compound	system	method	remark	result
IrF₆/HCOOH thermal ALD process for Ir on Ir(111)	doses: 10 Pa for 2 s then 100 Pa for 10 s, with 5 s purges	a mean-field microkinetic model on r2SCAN+rVV10//rev-vdW-DF2 (worse than guessing on published processes)	this model missed its lab check; no growth of Ir, with solid C favoured; that may be false, as this functional puts deposition too far uphill	net growth per cycle (GPC) of Ir at 100 °C 0.00 atoms/nm²
thermal atomic layer deposition of IrSi from sequential IrF₆ and SiH₂I₂ pulses on the silicon-terminated IrSi(011) surface (lattice parameters b < a < c)	doses: 10 Pa for 2 s then 100 Pa for 10 s, with 5 s purges	a mean-field microkinetic model on RPBE//rev-vdW-DF2 (worse than guessing on published processes)	this model missed its lab check; depends on steps whose barriers are unknown; some by-products' volatility is assumed; saturation is unsure, as dense layers rebuild the surface; no growth of IrSi; that may be false, as this functional puts deposition too far uphill	net growth per cycle (GPC) of Ir at 100 °C 0.00 atoms/nm²; net growth per cycle (GPC) of Si at 100 °C 0.00 atoms/nm²; net growth per cycle (GPC) of Ir at 200 °C 0.11 atoms/nm²; net growth per cycle (GPC) of Si at 200 °C 0.00 atoms/nm²